{"formula": "bare Al(111)", "case": "ordered monolayer of C6H6O (R-OH → RO* + ½ H2, R = phenyl), 3.63 molecules per nm², 1 per cell", "xc": "BEEF-vdW on rev-vdW-DF2 geometries", "remark": "not checked against measurements", "work function Φ of the uncoated substrate [eV]": 4.29}
{"formula": "clean Ir(111) single-crystal surface", "case": "ordered monolayer of the amine C6H7N (R-NH2 → RNH2*, R = phenyl), 2-molecule cell, 3.93 molecules/nm²", "xc": "optB88-vdW on rev-vdW-DF2 geometries", "remark": "not checked against measurements; noisy by about 0.05 eV", "work function Φ of the uncoated substrate [eV]": 5.77}
{"formula": "adsorbate-free θ-phase TaN(0001) with Ta as the top layer", "case": "ordered monolayer of the phosphonic acid C6H7O3P (R-PO(OH)2 → RPO3H* + ½ H2, R = phenyl), 2-molecule cell, 4.48 molecules/nm²", "xc": "BEEF-vdW on rev-vdW-DF2 geometries", "remark": "not checked against measurements", "work function Φ of the uncoated substrate [eV]": 5.26}
{"formula": "bare Ti(0001)", "case": "ordered monolayer of the phosphonic acid C12H27O3P (R-PO(OH)2 → RPO3H* + ½ H2, R = dodecyl), 4.49 molecules per nm², 1 per cell", "xc": "optB88-vdW on rev-vdW-DF2 geometries", "remark": "not checked against measurements; r2SCAN+rVV10's magnetism here may be an artefact; noisy by about 0.05 eV", "work function Φ of the uncoated substrate [eV]": 4.58}
{"formula": "clean Cu(110) single-crystal surface", "case": "ordered monolayer of the phosphonic acid C6H7O3P (R-PO(OH)2 → RPO3H* + ½ H2, R = phenyl), 1-molecule cell, 3.72 molecules/nm²", "xc": "optB88-vdW on rev-vdW-DF2 geometries", "remark": "not checked against measurements; noisy by about 0.05 eV", "work function Φ of the uncoated substrate [eV]": 4.75}
{"formula": "bare Au(111)", "case": "ordered monolayer of the amine C8H19N (R-NH2 → RNH2*, R = octyl), 5.49 molecules per nm², 2 per cell", "xc": "rev-vdW-DF2", "remark": "not checked against measurements; without the herringbone reconstruction", "work function Φ of the uncoated substrate [eV]": 5.48}
{"formula": "clean Ta(110) single-crystal surface", "case": "ordered monolayer of the amine C6H7N (R-NH2 → RNH2*, R = phenyl), 2-molecule cell, 3.72 molecules/nm²", "xc": "BEEF-vdW on rev-vdW-DF2 geometries", "remark": "not checked against measurements", "work function Φ of the uncoated substrate [eV]": 5.02}
{"formula": "clean Pt(111) single-crystal surface", "case": "ordered monolayer of the carboxylic acid C12H24O2 (R-COOH → RCOO* + ½ H2, R = undecyl), 1-molecule cell, 5 molecules/nm²", "xc": "optB88-vdW on rev-vdW-DF2 geometries", "remark": "not checked against measurements; noisy by about 0.05 eV", "work function Φ of the uncoated substrate [eV]": 5.99}